Simulation summary

mBEEF predicts that a Ti dopant on a W site in CrB-type tungsten monoboride (1 out of 14) (remark: doubtful: it includes the strain energy of another functional's geometry) has a substitution energy E$_{sub}$ of -2.18 eV.
DFT-PBEsol predicts that a neutral Bi-on-Na antisite in rhombohedral bismuth sodium titanate [R3] (40-atom simulation cell) (remark: doubtful) has a net μ$_{spin}$ per cell of 0.378 Bohr magnetons and a maximum spin magnetic moment on a single atom of 0.069 Bohr magnetons.
DFT (LDA) predicts that cubic yttrium hexaboride [Pm$\bar{3}$m] has a DOS within ~0.4 eV of E$_{F}$ of 0.121 states/eV per atom.
DFT (r2SCAN) gives triclinic CuMo$_{2}$O$_{8}$Zn [P$\bar{1}$] (remark: doubtful: it includes the strain energy of another functional's geometry) an energy relative to the composition-weighted average of CuMoO$_{4}$ and ZnMoO$_{4}$ in their C2/c forms of 1.812 meV per atom.
r²SCAN+D3(BJ) predicts that Sn5BiSb4 [I4/mmm] has a heat of formation of 0.03 eV/atom.
DFT (r2SCAN) predicts that orthorhombic Pb$_{2}$SSe$_{4}$Sn$_{4}$Te [Cmmm] has a volume per atom of 28.6 A^3/atom.
SevenNet-0 (machine-learned potential) predicts that a Mn dopant on a Cu site in tetragonal Cu$_{2}$Ge$_{2}$Np [I4/mmm] (1 out of 10) has a substitution energy E$_{sub}$ of -0.31 eV.
DFT (r2SCAN) predicts that a neutral In-on-Ga antisite in InGaMgO4 [R3m] (28-atom cell, from the pure elements) has a ΔE$_{f}$ of 1.38 eV.
DFT (r2SCAN) gives tetragonal Au$_{4}$Cu$_{4}$In [I4/m] a length of lattice vector a of 8.030 angstrom, a unit-cell edge length c of 4.347 angstrom, a crystallographic density D$_{x}$ of 13.71 g/cm3, a mean nearest-neighbour distance of 2.526 angstrom and a minimum interatomic distance of 2.359 angstrom.
hybrid DFT (HSE06) predicts that monoclinic AgInSe$_{3}$Zn [Cm] has a computed max. energy gap near E$_{F}$ of 0.920 eV and a computed energy gap between occupied and unoccupied states of 0.920 eV.
vdW-DF2 gives W4Ni11Pt [I-42m] a DOS within ~0.4 eV of E$_{F}$ of 0.435 states/eV per atom.
DFT-PBEsol predicts that orthorhombic AlLiNiSc [Imm2] has a K$_{0}$ of 95 GPa.
DFT-PBEsol gives a thin (110)-oriented layer of PtTa (t$_{film}$ ≈ 9 Å, surface ∥ parent {11-22}_hex, Ni replacing the outermost Pt) a mean nearest-neighbour distance of 2.644 angstrom, a distance between the outermost atomic planes of 7.783 angstrom and a nearest-neighbour distance from a substitution site to the rest of the slab of 2.488 angstrom.
DFT-PBEsol predicts that tetragonal As$_{4}$BeGe$_{2}$Zn [I$\bar{4}$] has a m$_{h}$* (harmonic average over directions) of 0.124 m_0, an isotropic shear modulus μ (Hill approximation) of 46.18 GPa, a modulus of elasticity (Hill average) of 114.1 GPa, an elastic constant C$_{11}$ of 114.4 GPa and an elastic constant C$_{12}$ of 50.70 GPa.
DFT (r2SCAN) predicts that a neutral Si vacancy (site 3 of 3) in Si4GeSn3 [Pmm2] (32-atom cell) has a DOS within ~0.4 eV of E$_{F}$ of 0.238 states/eV per atom.
hybrid DFT (HSE06) gives an Al dopant on a Si site in tetragonal IrLaNSi [P4/nmm] (1 out of 8) a DOS within ~0.4 eV of E$_{F}$ of 0.251 states/eV per atom.
DFT (r2SCAN) gives orthorhombic HfO$_{8}$TiW$_{2}$ [Imm2] a length of lattice vector a of 6.759 angstrom, a length of lattice vector b of 6.787 angstrom and a unit-cell edge length c of 5.953 angstrom.
r²SCAN+D4 predicts that AsP [P21/m] has a volume per atom of 23.6 A^3/atom.
TM gives a neutral C-on-N antisite (site 1 of 3) in trigonal CN$_{3}$Nb$_{3}$Zr [P3m1] (32-atom supercell, elemental reference states) (remark: doubtful: it includes the strain energy of another functional's geometry) a ΔE$_{f}$ of 1.31 eV.
DFT (r2SCAN) gives a neutral Ge-on-Bi antisite (5-fold site) in Ba2GeBi5 [I4mm] (32-atom cell) (remark: doubtful: the cells may differ in a second way, such as a distortion that only some of them made, so their differences needn't come from the stated change) a largest displacement of a host atom of 0.369 angstrom.
SOGGA gives the (110) tetragonal Al$_{4}$Ni surface [I4/mmm] (5.9 Å thick) a surface energy σ of 1.58 J m⁻².
DFT-PBEsol predicts that orthorhombic Hf$_{2}$O$_{8}$TiV [Pmmm] has a DOS within ~0.4 eV of E$_{F}$ of 0.233 states/eV per atom, a DOS spin polarization near E$_{F}$ of 96.49 % and a maximum spin magnetic moment on a single atom of 0.882 Bohr magnetons.
DFT (LDA) gives the (11-20) surface of BaSrTe2 [R3m] (11.7 Å film) a valence band maximum below the vacuum level of 4.33 eV.
BEEF-vdW gives the (100) surface of V5GaAl2 [I4/mmm] (5.5 Å film) a DOS within ~0.2 eV of E$_{F}$ of 0.976 states/eV per atom.
HISS gives the (11$\bar{2}$0) trigonal INaNiO$_{6}$ surface [P312] (9.9 Å thick) a computed band gap of 3.48 eV.
DFT (r2SCAN) predicts that orthorhombic Au$_{2}$Se$_{4}$SnSr [I222] has a volume per atom of 28.8 A^3/atom.
hybrid DFT (HSE06) gives a thin (10$\bar{1}$1)-oriented layer of Ag$_{2}$Pd$_{7}$ (~11 Å slab cut parallel to {311} of the cubic parent structure, with Au occupying the outermost Ag sites) a work function Φ of 5.11 eV.
HISS predicts that trigonal AsGaRa [P3m1] has an electron effective mass of 0.32 m_0.
N12 gives the (10$\bar{1}$0) hexagonal BiCsSn surface [P6$_{3}$mc] (15.8 Å thick) (remark: doubtful: it includes the strain energy of another functional's geometry) a surface energy σ of 0.33 J m⁻².
r²SCAN+SOC predicts that the (100) tetragonal BaSi$_{2}$Zn$_{2}$ surface [I4/mmm] (8.9 Å thick) has a surface energy σ of 0.84 J m⁻².
DFT-PBEsol predicts that a thin (101)-oriented layer of Mo$_{4}$Si$_{3}$V (thickness ≈ 11 Å, indices referred to the ordered cell, W substituted for the outermost Mo) has a computed band gap of 0.00 eV.
DFT-PBEsol gives a Sb dopant on a S site (next to 4 Zn) in rhombohedral Mg$_{3}$S$_{2}$Se$_{5}$Zn$_{4}$ [R3m] (1 out of 6) a substitution energy E$_{sub}$ of 2.61 eV.